First-principles data

Zr2AlN [R-3m]
functional: HSE06
theoretical bandgap: 0.00 eV

Ba4PBiO [I4mm], applied [100]–[001] shear of +1.5%
functional: PBEsol
lowest ω_opt(Γ) (< 0 if imaginary): 25.38 cm^-1

Sr2CdSb2 [Cmc21], -0.5% strain applied along the [001] axis
functional: PBEsol
energy relative to the unstrained structure: 0.056 meV per atom
axial stress under uniaxial loading (tensile positive): -0.110 GPa

Sc2Pt4Cu2B [I4/mmm]
functional: SevenNet-0 (machine-learned potential)
remark: doubtful: the cell is unstable against strain in DFT
elastic stiffness coefficient c44: 10.72 GPa
Voigt-Reuss-Hill Poisson ratio ν_VRH: 0.437
longitudinal sound velocity vl (polycrystalline): 3.965 km/s
polycrystalline transverse sound velocity: 1.329 km/s
Debye temperature from elastic wave velocities: 183.7 K

Hf2TiSb [P4/mmm]
functional: r²SCAN
density ρ: 10.58 g/cc
⟨dNN⟩: 3.009 Å
lattice parameter a: 3.654 Å
cell parameter along the c axis: 6.190 Å
Ti-site bond length averaged over the 10 nearest neighbours: 3.025 Å

dibarium nitride [P4/nmm], lattice parameters set to Ba2O values
functional: PBEsol+D3(BJ)
density of states within about 0.2 eV of the Fermi energy: 0.742 states/eV per atom

Ba2SrWO6 [R-3]
functional: LDA
ΔEf: -3.10 eV/atom

HfTaN [Pmn21]
functional: r2SCAN+SOC
density of states within about 0.2 eV of the Fermi energy: 0.209 states/eV per atom

HgZn3Te2S2 [Cm]
functional: WC
ΔEf: -0.43 eV/atom

Ti3Fe2Zn [P4/mmm], at 5 GPa
functional: LDA
density of states within about 0.2 eV of the Fermi energy: 0.492 states/eV per atom

Fe6CoNi3 [Amm2]
functional: EAM (force field)
remark: doubtful: the cell and its end members may not have kept one structure
mixing energy relative to Fe3Co2 and Fe3Ni2 in the Fmmm structure: 13.82 meV per atom

InSbSe2Te [Cm]
functional: HSE06+D3(BJ)
theoretical bandgap: 0.22 eV

ordered Rb2Se0.5Te0.5 [R-3m], -3.6% (11-20) biaxial strain
functional: LDA
theoretical direct gap Eg,dir: 1.687 eV

wolframite-type indium vanadate [P2/c], -3% (001) biaxial strain
functional: r²SCAN
d_max from In to its first coordination shell: 2.226 Å
out-of-plane strain ε⊥ for the (001) orientation: 2.589 %

Bi4Sb2Se3 [P-3m1]
functional: r2SCAN+D4
theoretical direct gap Eg,dir: 0.688 eV

nickel monosilicide [Pmmn], applied [001]–[010] shear of +2.25%
functional: PBEsol
lowest ω_opt(Γ) (< 0 if imaginary): 181.8 cm^-1